Simulation summary

clean (0001) facet of Ru, MoO2Cl2 adsorbed on a full inhibitor layer of butylphosphonic acid (bound by BuPO3H2 → PC4H10O3* + ½ H2; 5.7 per nm²), at a gas pressure of 10 Pa, in a 1.57 nm² simulation cell | transition-state theory on r²SCAN+rVV10 (remark: not checked against measurements; the adsorbed precursor is ionized, so this holds only at about one per cell; the reference layer relaxed to a lower form; with estimated vibrations) | log10(equilibrium coverage) of the molecularly adsorbed species at 400 °C, as a fraction of sites and with reactions neglected: -6.3
Ce-doped polar orthorhombic ZrO2 (Pca2₁) with Ce on 18.8% of cation sites, zero stress, one Zr26Ce6O64 special quasirandom structure (SQS) | DFT-LDA | cell parameter a: 5.248 Å | b-axis lattice constant: 5.102 Å | lattice constant c: 5.119 Å
Heusler Rh2CuSn (Fm-3m), single-crystalline, (110) top surface, in-plane current with I ⟂ [1-10], specularity parameter p = 0 at all surfaces | r²SCAN + a Boltzmann size-effect model (remark: not checked against measurements; its bulk resistivity comes from a calculation that missed its lab check) | 295 K resistivity of a square nanowire, 5 nm × 5 nm cross-section: 37.3 μΩ cm | 295 K resistivity of a square nanowire, 10 nm × 10 nm cross-section: 21.8 μΩ cm | 295 K resistivity of a square nanowire, 20 nm × 20 nm cross-section: 13.5 μΩ cm
gaseous SiCl3(OSiMe3), name: trichloro(trimethylsiloxy)silane | ωB97M-V without VV10//ωB97X-D3(BJ) (remark: not checked against measurements) | mean static electronic polarisability: 18.7 Å3
CH3 adsorbed on Mo(111), A = 1.2 nm² | optB88-vdW//rev-vdW-DF2 (remark: at best metastable in rev-vdW-DF2) | average E_ads at 11.6 adsorbates/nm², negative for exothermic adsorption: -1.79 eV
zinc blende GaN with Ca on 16.7% of the cation sites and Hf on 16.7% of the cation sites, stress-free, one quasi-random Ga32Ca8Hf8N48 cell | r²SCAN+rVV10 | average QTAIM atomic charge of Ga: 1.61 e | average QTAIM atomic charge of Hf: 2.29 e | average QTAIM atomic charge of Ca: 1.45 e | average QTAIM atomic charge of N: -1.70 e
B32 sodium thallide, cell and coordinates from the r²SCAN meta-GGA | r²SCAN + Boltzmann transport with a constant mean free path (remark: not checked against measurements; the lattice has imaginary phonons at 295 K in one or more functionals) | [ρ(B) − ρ(0)]/ρ(0) (orbital, B ⊥ J, mean of three axes, Bλ = 100 T nm): 3.3 % | [ρ(B) − ρ(0)]/ρ(0) (orbital, B ⊥ J, mean of three axes, Bλ = 1000 T nm): 91 % | orbital contribution to the longitudinal magnetoresistance at Bλ = 100 T nm, averaged over x, y and z: 2.3 % | orbital contribution to the longitudinal magnetoresistance at Bλ = 1000 T nm, averaged over x, y and z: 40 %
Sc,Nb:HfO2, orthorhombic Pbcn, 6.25% Sc + 6.25% Nb on cation sites, zero stress, one Hf28Sc2Nb2O64 special quasirandom structure (SQS) | r²SCAN+rVV10 | CN_eff(O): 2.9 | mean bond distance of O to its bonded neighbours: 2.073 Å
amorphous In-Ga oxide (In:Ga = 2:1), O atom (of a hydroxyl; neighbours In at 2.08 Å (which has 6 O), In at 2.18 Å (5 O); H at 0.995 Å; 1.0 Å from the defect) at interstitial H (charge -1; as a hydroxyl; nearest metals In at 2.5 Å, Ga at 2.5 Å, In at 2.6 Å, In at 2.6 Å and In at 2.9 Å) | HSE06 on r²SCAN geometries (remark: such values missed their lab check; a learned potential made the glass; it may ionize in a larger cell; metals trap two of the electrons, and in HSE06 such forms are almost never as stable as charge +1; includes a lasting rearrangement of the glass) | C_Q(¹⁷O): -4.10 MHz | ηQ: 0.78
aqueous half-reaction [WO2Cl2(H2O)2] + H⁺ + e⁻ ⇌ [WOCl2(OH)(H2O)2] | r²SCAN-D4/SMD//B3LYP-D4 with no outer waters (remark: the same calculation in ωB97M-V/SMD missed its lab check; the method's mean absolute error on like measurements is 0.26 V) | E° vs SHE: -0.32 V
decomposition of SiBrI* into SiI* and Br* over Si/Ti-terminated TiSi2(131) in the C54 phase (lattice constants ordered a < b < c) | RPBE//rev-vdW-DF2 (remark: a bond is so stretched that an adsorbate may be little more than its pieces; the barrier may be far too high, as the path may not begin at the reactant's lowest pose; the saddle is mainly another motion than the bond's breaking) | activation barrier relative to the adsorbed reactant: 0.72 eV
cubic copper (Fm-3m), Rh_Cu at the ISF on the (111) plane | RPBE on r²SCAN geometries (remark: not checked against measurements) | ΔE_seg (site adjacent to the fault plane, nearest position, negative = segregation favored): 0.021 eV | segregation energy at the lowest-energy site near the fault (negative = bound): -0.006 eV
monoclinic zirconium oxide (P21/c), substitutional Hg on the Zr site (Hg_Zr), overall spin moment 0 μB when the defect charge is 0, 1 μB when it is -1, metastable arrangement when it is -1 | DD-r²SCAN (remark: one charge is never the lowest (negative U); one vibration describes it poorly; the host also self-traps holes; such barriers missed their lab check, and real ones can be far lower) | classical barrier to hole trapping by the defect in charge state -1, from configuration-coordinate curves: 2.46 eV | Eb (Marcus), hole capture, q = -1: 1.27 eV
reaction Ir(acac)3(g) + 9 NH3(g) → Ir(s) + 9 HCN(g) + 6 CO(g) + 39/2 H2(g), acac: acetylacetonate | optB88-vdW//rev-vdW-DF2 (remark: this method missed its lab check, putting depositions too far uphill) | reaction energy without zero-point or thermal corrections: 26.98 eV | ΔG_rxn (200 °C, each gas at 1 bar): 5.88 eV | ΔG_rxn (300 °C, each gas at 1 bar): 2.49 eV | ΔG_rxn (400 °C, each gas at 1 bar): -0.93 eV
bare zinc-blende ZnS(110) | HSE06//r²SCAN+rVV10 (remark: a thin slab's edges, which may be those of its other face) | vacuum-aligned VBM energy: -6.73 eV | E_CBM (vs. vacuum): -3.11 eV
alpha-molybdenum ditelluride, Cu interstitial (Cu_i) | HSE06 hybrid DFT (remark: a lower state may be missing; a less sure level; not converged with the cell's size; less sure for a partly filled d or f shell; this method missed its lab check) | (+/0) thermodynamic transition level above the valence band edge: 0.96 eV | (+/0) thermodynamic transition level below the conduction band edge: 0.25 eV
rhombohedral indium gallium zinc oxide (R3m), substitutional Sc on the In site (Sc_In), modeled as ordered, uncharged defects at 1E20/cm³ | r²SCAN + T-matrix and Boltzmann transport (remark: this method missed its lab check; the real, disordered material conducts heat much less well) | mean phonon-defect scattering rate at 0.5 THz (mass perturbation only): 0.0056 ns⁻¹ | mean phonon-defect scattering rate at 1 THz (mass perturbation only): 0.082 ns⁻¹ | mean phonon-defect scattering rate at 1.5 THz (mass perturbation only): 0.42 ns⁻¹ | mean phonon-defect scattering rate at 2 THz (mass perturbation only): 0.99 ns⁻¹ | mean phonon-defect scattering rate at 3 THz (mass perturbation only): 11 ns⁻¹ | mean phonon-defect scattering rate at 4 THz (mass perturbation only): 18 ns⁻¹
H-covered Si(110) surface, apart from the reacting sites, reaction SiH3Cl(g) → SiH3* + Cl* (dissociative adsorption) at two top atoms that surface each other across a trough (bare Si and bare Si), surface supercell of 1.25 nm² | r²SCAN+rVV10 | zero-point vibrational contribution to the activation energy out of the adsorbed precursor state: -0.03 eV | ZPE correction to the transition state energy, referenced to the separated reactants: -0.02 eV | ZPE contribution to the adsorption energy of the precursor state before reaction: 0.01 eV | ΔE_ZPE of the product state, referenced to the separated reactants: 0.04 eV
hydroxylated (101) face of α-cristobalite SiO2 with 4.9 OH nm⁻² present as single silanols, band of the twist of SiH2 bonded to two O (one mode per cell) at the reacting site after the step O-SiH2I* + H2O → O-SiH2(OH)* + HI (earlier: SiH2I2 binds at O-H and loses I as HI), simulation cell of 1.6 nm² | GGA-PBEsol (remark: not checked against measurements; the product may have lower forms) | IR intensity per cell with the field normal to the surface: 3.4 km/mol
gas-phase reaction Ru(C2H5)Cp(CO) + Si(OH)2(OSiH3)2 → RuH(OSi(OH)(OSiH3)2)(C2H5)Cp(CO), second reactant: a molecular model of a geminal silanol; surface modeled: silica | ωB97X-D3(BJ) (remark: a species has a lower, rearranged form) | entropy of reaction at 298 K and 1 bar: -209.4 J/(mol K) | ΔZPE_rxn: 5.8 kJ/mol
N(CH3)2(ads) on IrAl(110) with Al/Ir termination | optB88-vdW//rev-vdW-DF2 (remark: the same calculation in rev-vdW-DF2 missed its lab check) | formation energy relative to CH4(g), NH3(g) and H2(g): 1.31 eV
gas-phase negative ion formation via e⁻ + NO2 → NO⁻ + O | CCSD(T)//ωB97X-D3(BJ) (remark: not checked against measurements) | reaction threshold energy from thermochemistry at 0 K: 3.01 eV
iPrOH adsorbed on a free monolayer of MoS2, with one top S in 16 missing, molecular adsorption, coverage 0.72 nm⁻² | r²SCAN+rVV10 | min. nonbonded d(H···Mo), H in adsorbate, Mo in surface: 3.24 Å
InAs(110) surface without adsorbates, reaction Be (adatom) + In (top layer) → Be (top layer) + In (adatom) (an adatom's exchange into the top layer), surface supercell of 1.57 nm² | rev-vdW-DF2//r²SCAN+rVV10 (remark: not checked against measurements) | energy of the products relative to the reactants: -1.62 eV